Simulation summary

[DD-r2SCANH] ordered Mg0.5Hg0.5Se (I-42d), +2% [001] uniaxial strain: calculated smallest direct gap = 1.991 eV